Simulation summary

optB88-vdW//r2SCAN+rVV10 gives the reaction OH* + HCOOH → O2CH* + H2O on methylated amorphous SiO2 (a model of SiOCH), with 2.8 Si-CH3 and 1.4 OH per nm² (1.45 nm² cell) (remark: not checked against measurements; one patch of a glass that a learned potential made; the slab may have a lower form) a ΔE, separated reactants → adsorbed products of -0.33 eV, a reaction energy to the fully separated products, referenced to the separated reactants of 0.05 eV and a desorption energy of the gaseous by-product of 0.38 eV.

optB88-vdW//rev-vdW-DF2 gives AlClF* dissociation to AlF* + Cl* on the CoAl(110) surface exposing both Al and Co (remark: this method puts whole depositions too far uphill) a ΔE_r (each adsorbed species calculated separately) of -0.24 eV.